| Crystal | Case | Theory | Remark | Result |
|---|---|---|---|---|
| non-crystalline In–Ga–Zn oxide with [In]:[Ga]:[Zn] = 5:1:6 | O vacancy holding one H (charge 0; as H on metal; the missing O was bonded to 2 In and 2 Zn; nearest metals In at 1.7 Å, In at 2.1 Å, Zn at 2.5 Å, Zn at 2.7 Å and Zn at 2.9 Å) | r2SCAN | not checked against measurements; a learned potential made the glass; it may ionize in a larger cell; this form is never the stable one in HSE06 | root-mean-square width of the entire electron spin resonance spectrum arising from indium, gallium and hydrogen hyperfine interactions 444.2 mT; standard deviation of the full EPR spectrum due to In, Ga and H hyperfine splittings excluding the largest-contributing nucleus 41.1 mT; fractional spin participation ratio in a supercell of approximately 160 atoms 0.043 |
| non-crystalline In–Ga–Zn oxide with [In]:[Ga]:[Zn] = 1:4:1 | O vacancy (charge +1; the missing O was bonded to 2 Ga and 1 Zn; nearest metals Ga at 1.7 Å, Zn at 1.7 Å, Ga at 2.9 Å, Ga at 3.1 Å and Ga at 3.3 Å) | r2SCAN | not checked against measurements; a learned potential made the glass; this form is never the stable one in HSE06 | root-mean-square width of the entire electron spin resonance spectrum arising from indium, gallium and hydrogen hyperfine interactions 95.9 mT; standard deviation of the full EPR spectrum due to In, Ga and H hyperfine splittings excluding the largest-contributing nucleus 8.1 mT; fractional spin participation ratio in a supercell of approximately 170 atoms 0.033 |